Computed values

the reaction Ru(MeCp)2(g) + 5 chd(g) → Ru(s) + 5 C6H6(g) + 6 C2H4(g), chd: 1,3-cyclohexadiene by optB88-vdW//rev-vdW-DF2 (remark: this method missed its lab check, putting depositions too far uphill) → E_elec(products) − E_elec(reactants) -0.11 eV, ΔG_rxn (200 °C, each gas at 1 bar) -4.18 eV, ΔG_rxn (300 °C, each gas at 1 bar) -4.95 eV, ΔG_rxn (400 °C, each gas at 1 bar) -5.71 eV
the reaction RhCp(CO)2(g) + 5/2 N2O(g) → Rh(s) + 3/4 CpH(g) + CO2(g) + 9/4 CO(g) + 5/2 N2(g) + 1/4 H2O(g) by r²SCAN+rVV10//rev-vdW-DF2 (remark: this method missed its lab check, putting depositions too far uphill) → E_elec(products) − E_elec(reactants) -4.38 eV, ΔG_rxn (200 °C, each gas at 1 bar) -6.87 eV, ΔG_rxn (300 °C, each gas at 1 bar) -7.34 eV, ΔG_rxn (400 °C, each gas at 1 bar) -7.81 eV
reaction 1/2 [NiCl2]2(g) + 3 SiH4(g) → NiSi2(s) + SiCl2(g) + 6 H2(g) by r²SCAN+rVV10//rev-vdW-DF2 (remark: this method missed its lab check, putting depositions too far uphill) → E_elec(products) − E_elec(reactants) -1.87 eV, ΔG_rxn (200 °C, each gas at 1 bar) -3.76 eV, ΔG_rxn (300 °C, each gas at 1 bar) -4.10 eV, ΔG_rxn (400 °C, each gas at 1 bar) -4.47 eV
reaction Cu(acac)2(g) + 28/9 Al(CH3)3(g) → CuAl2(s) + 10/9 Al(acac)(CH3)2(g) + 8/9 CH2CCHCCH(g) + 16/9 CO(g) + 4/3 H2(g) + 16/3 CH4(g), acac: acetylacetonate by RPBE//rev-vdW-DF2 (remark: this method missed its lab check, putting depositions too far uphill) → E_elec(products) − E_elec(reactants) -0.58 eV, ΔG_rxn (200 °C, each gas at 1 bar) -4.47 eV, ΔG_rxn (300 °C, each gas at 1 bar) -5.18 eV, ΔG_rxn (400 °C, each gas at 1 bar) -5.88 eV
reaction MoHCp(CO)3(g) → Mo(s) + 1/2 C2H4(g) + 2 C2H2(g) + 3 CO(g) by rev-vdW-DF2 (remark: this method missed its lab check, putting depositions too far uphill) → E_elec(products) − E_elec(reactants) 7.06 eV, ΔG_rxn (200 °C, each gas at 1 bar) 3.43 eV, ΔG_rxn (300 °C, each gas at 1 bar) 2.74 eV, ΔG_rxn (400 °C, each gas at 1 bar) 2.05 eV
reaction 2 Ni(acac)2(g) + 7 Al(CH3)3(g) + 4 H2(g) → Ni2Al3(s) + 4 AlH2(acac)(g) + 21 CH3(g), acac: acetylacetonate by r²SCAN+rVV10//rev-vdW-DF2 (remark: this method missed its lab check, putting depositions too far uphill) → E_elec(products) − E_elec(reactants) 25.72 eV, ΔG_rxn (200 °C, each gas at 1 bar) 15.91 eV, ΔG_rxn (300 °C, each gas at 1 bar) 14.24 eV, ΔG_rxn (400 °C, each gas at 1 bar) 12.60 eV
reaction Co(CH2CHCH2)(CO)3(g) + Si2H6(g) → CoSi2(s) + CH3CHCH2(g) + 3 CO(g) + 5/2 H2(g) by optB88-vdW//rev-vdW-DF2 (remark: this method missed its lab check, putting depositions too far uphill) → E_elec(products) − E_elec(reactants) 0.36 eV, ΔG_rxn (200 °C, each gas at 1 bar) -2.52 eV, ΔG_rxn (300 °C, each gas at 1 bar) -3.07 eV, ΔG_rxn (400 °C, each gas at 1 bar) -3.62 eV
the reaction Ir(acac)3(g) + 9/2 CH3CH2OH(g) → Ir(s) + 21/2 CH3CHO(g) + 3/2 C2H4(g), acac: acetylacetonate by r²SCAN+rVV10//rev-vdW-DF2 (remark: this method missed its lab check, putting depositions too far uphill) → E_elec(products) − E_elec(reactants) 6.46 eV, ΔG_rxn (200 °C, each gas at 1 bar) -0.14 eV, ΔG_rxn (300 °C, each gas at 1 bar) -1.32 eV, ΔG_rxn (400 °C, each gas at 1 bar) -2.49 eV
reaction 3 Ni2Si(s) + Si3H8(g) → 6 NiSi(s) + 4 H2(g) by optB88-vdW//rev-vdW-DF2 (remark: not checked against measurements) → E_elec(products) − E_elec(reactants) -1.64 eV, ΔG_rxn (200 °C, each gas at 1 bar) -3.01 eV, ΔG_rxn (300 °C, each gas at 1 bar) -3.25 eV, ΔG_rxn (400 °C, each gas at 1 bar) -3.51 eV
reaction MoCl4(g) + 3 SiH4(g) → MoSi2(s) + SiCl4(g) + 6 H2(g) by optB88-vdW//rev-vdW-DF2 (remark: this method missed its lab check, putting depositions too far uphill) → E_elec(products) − E_elec(reactants) -3.83 eV, ΔG_rxn (200 °C, each gas at 1 bar) -5.12 eV, ΔG_rxn (300 °C, each gas at 1 bar) -5.35 eV, ΔG_rxn (400 °C, each gas at 1 bar) -5.60 eV
reaction 17/3 NiAl(s) + NiCp(NO)(g) → 4/3 Ni5Al3(s) + 1/3 Al2O3(s) + AlN(s) + 15/4 C(s) + 5/4 CH4(g) by optB88-vdW//rev-vdW-DF2 (remark: this method missed its lab check, putting depositions too far uphill) → E_elec(products) − E_elec(reactants) -9.89 eV, ΔG_rxn (200 °C, each gas at 1 bar) -9.52 eV, ΔG_rxn (300 °C, each gas at 1 bar) -9.44 eV, ΔG_rxn (400 °C, each gas at 1 bar) -9.35 eV
solid tungsten formation via WF6(g) + 3/2 SiH2Cl2(g) → W(s) + 3/2 SiF4(g) + 3 HCl(g) by rev-vdW-DF2 (remark: this method missed its lab check, putting depositions too far uphill) → E_elec(products) − E_elec(reactants) -2.58 eV, ΔG_rxn (200 °C, each gas at 1 bar) -3.75 eV, ΔG_rxn (300 °C, each gas at 1 bar) -3.98 eV, ΔG_rxn (400 °C, each gas at 1 bar) -4.22 eV
the reaction Ru(acac)3(g) + 6 Al(C2H5)3(g) → RuAl6(s) + 3 CH3CHCHC(CH3)O(g) + 27/2 C2H4(g) + 9/2 C2H6(g) + 3 H2O(g), acac: acetylacetonate by optB88-vdW//rev-vdW-DF2 (remark: this method missed its lab check, putting depositions too far uphill) → E_elec(products) − E_elec(reactants) 6.45 eV, ΔG_rxn (200 °C, each gas at 1 bar) -5.55 eV, ΔG_rxn (300 °C, each gas at 1 bar) -7.86 eV, ΔG_rxn (400 °C, each gas at 1 bar) -10.12 eV
reaction [AlH(CH3)2]3(g) + RuO4(g) → RuAl(s) + 2 Al(CH3)3(g) + 5/4 O2(g) + 3/2 H2O(g) by RPBE//rev-vdW-DF2 (remark: this method missed its lab check, putting depositions too far uphill) → E_elec(products) − E_elec(reactants) -0.45 eV, ΔG_rxn (200 °C, each gas at 1 bar) -2.36 eV, ΔG_rxn (300 °C, each gas at 1 bar) -2.77 eV, ΔG_rxn (400 °C, each gas at 1 bar) -3.18 eV
reaction 5 Al3Sc(s) + [Al(N(CH3)2)3]2(g) → 4 Al4C3(s) + AlN(s) + 5 ScN(s) + 18 H2(g) by optB88-vdW//rev-vdW-DF2 (remark: this method missed its lab check, putting depositions too far uphill) → E_elec(products) − E_elec(reactants) -13.30 eV, ΔG_rxn (200 °C, each gas at 1 bar) -26.26 eV, ΔG_rxn (300 °C, each gas at 1 bar) -28.09 eV, ΔG_rxn (400 °C, each gas at 1 bar) -29.96 eV
reaction 5 TaCl5(g) + 25/4 N2H4(g) → Ta5N6(s) + 13/4 N2(g) + 25 HCl(g) by rev-vdW-DF2 (remark: this method missed its lab check, putting depositions too far uphill) → E_elec(products) − E_elec(reactants) 4.46 eV, ΔG_rxn (200 °C, each gas at 1 bar) -8.63 eV, ΔG_rxn (300 °C, each gas at 1 bar) -10.74 eV, ΔG_rxn (400 °C, each gas at 1 bar) -12.88 eV
reaction TaCp(CO)4(g) + 2/3 Si3H8(g) → TaSi2(s) + 5/2 C2H4(g) + 4 CO(g) + 1/6 H2(g) by rev-vdW-DF2 (remark: this method missed its lab check, putting depositions too far uphill) → E_elec(products) − E_elec(reactants) 2.02 eV, ΔG_rxn (200 °C, each gas at 1 bar) -1.31 eV, ΔG_rxn (300 °C, each gas at 1 bar) -2.00 eV, ΔG_rxn (400 °C, each gas at 1 bar) -2.68 eV
reaction Rh(acac)3(g) + 5 AlH(CH3)2(g) → RhAl(s) + 4 AlH2(CH3)(g) + 3 CH2CCHCCH(g) + 3 HCHO(g) + 3 CO(g) + 9 H2(g), acac: acetylacetonate by optB88-vdW//rev-vdW-DF2 (remark: this method missed its lab check, putting depositions too far uphill) → E_elec(products) − E_elec(reactants) 21.68 eV, ΔG_rxn (200 °C, each gas at 1 bar) 8.10 eV, ΔG_rxn (300 °C, each gas at 1 bar) 5.83 eV, ΔG_rxn (400 °C, each gas at 1 bar) 3.57 eV
reaction 3 NiCp(NO)(g) + AlCl3(g) + 21/2 H2(g) → Ni3Al(s) + 3 CpH(g) + 3 HCl(g) + 3 NH3(g) + 3 H2O(g) by r²SCAN+rVV10//rev-vdW-DF2 (remark: this method missed its lab check, putting depositions too far uphill) → E_elec(products) − E_elec(reactants) -9.44 eV, ΔG_rxn (200 °C, each gas at 1 bar) -7.10 eV, ΔG_rxn (300 °C, each gas at 1 bar) -6.94 eV, ΔG_rxn (400 °C, each gas at 1 bar) -6.75 eV
reaction 9 Cu(dmap)2(g) + 22 [Al(CH3)2Cl]2(g) → Cu9Al4(s) + 18 Al(dmap)(CH3)2(g) + 22 Al(CH3)Cl2(g) + 30 CH3(g), dmap: 1-dimethylamino-2-propoxide by optB88-vdW//rev-vdW-DF2 (remark: this method missed its lab check, putting depositions too far uphill) → E_elec(products) − E_elec(reactants) 40.63 eV, ΔG_rxn (200 °C, each gas at 1 bar) 8.71 eV, ΔG_rxn (300 °C, each gas at 1 bar) 2.85 eV, ΔG_rxn (400 °C, each gas at 1 bar) -2.95 eV
reaction 7/6 [Al(N(CH3)2)3]2(g) + TiBr4(g) → TiAl(s) + 4/3 AlBr3(g) + 7/2 HN(CH3)2(g) + 7/2 CH3NCH2(g) by rev-vdW-DF2 (remark: this method missed its lab check, putting depositions too far uphill) → E_elec(products) − E_elec(reactants) 8.17 eV, ΔG_rxn (200 °C, each gas at 1 bar) 2.71 eV, ΔG_rxn (300 °C, each gas at 1 bar) 1.67 eV, ΔG_rxn (400 °C, each gas at 1 bar) 0.64 eV
the reaction Ta(CH3O)5(g) + 3 Al(CH3)3(g) → Al3Ta(s) + 5 CO(g) + 3 H2(g) + 9 CH4(g) by optB88-vdW//rev-vdW-DF2 (remark: this method missed its lab check, putting depositions too far uphill) → E_elec(products) − E_elec(reactants) 4.93 eV, ΔG_rxn (200 °C, each gas at 1 bar) -3.25 eV, ΔG_rxn (300 °C, each gas at 1 bar) -4.73 eV, ΔG_rxn (400 °C, each gas at 1 bar) -6.18 eV
reaction WOCl4(g) + 5 SiH4(g) → WSi2(s) + 2 SiCl2(g) + SiO(g) + 10 H2(g) by optB88-vdW//rev-vdW-DF2 (remark: this method missed its lab check, putting depositions too far uphill) → E_elec(products) − E_elec(reactants) 1.51 eV, ΔG_rxn (200 °C, each gas at 1 bar) -2.89 eV, ΔG_rxn (300 °C, each gas at 1 bar) -3.72 eV, ΔG_rxn (400 °C, each gas at 1 bar) -4.57 eV
reaction Ti(CH3)2Cp2(g) + 4 SiH3Cl(g) → TiSi2(s) + 2 SiCl2(g) + 6 C2H4(g) + 2 H2(g) by RPBE//rev-vdW-DF2 (remark: this method missed its lab check, putting depositions too far uphill) → E_elec(products) − E_elec(reactants) 2.23 eV, ΔG_rxn (200 °C, each gas at 1 bar) -1.23 eV, ΔG_rxn (300 °C, each gas at 1 bar) -1.99 eV, ΔG_rxn (400 °C, each gas at 1 bar) -2.73 eV